Computed values

According to vdW-DF2, ordered MgTe<sub>0.75</sub>S<sub>0.25</sub> (P-43m) has a bulk elastic modulus of 37 GPa.
At the optPBE-vdW level, ZnNiPtTi (F222) shows a V/N of 14.0 Å³/atom.
At the DFT (r2SCAN) level, CuRbO (I4/mmm) shows a computed lowest direct band-gap energy E<sub>dir</sub> of 1.516 eV.
At the r2SCAN+D3(BJ)-ATM level, BaLu2S4 (Fd-3m) shows a computed band gap E<sub>g</sub> of 2.78 eV.
At the PET-OMat-S (machine-learned potential) level, tin diselenide (Fd-3m) (remark: doubtful: it includes the strain energy of another functional's geometry) shows an energy difference ΔE with respect to the octahedral 1T phase of -3.08 meV atom⁻¹.
According to LDA (VWN), ordered Sn<sub>0.5</sub>Ge<sub>0.5</sub> (P-6m2) (under uniaxial strain of +1.5% in the [0001] direction) has an electronic DOS in a window of about ±0.2 eV centered on the Fermi energy of 0.075 states/eV per atom.
At the DFT (r2SCAN) level, Li2MgI4 (Cmmm) shows an average electron effective mass of 0.46 m_0.
According to DFT-PBEsol, AgAuCl<sub>6</sub> (P312) ([0001]–[1-100] shear strain: +3.38%) (remark: without LO-TO splitting) has a highest optical phonon frequency at Γ of 302 cm^-1.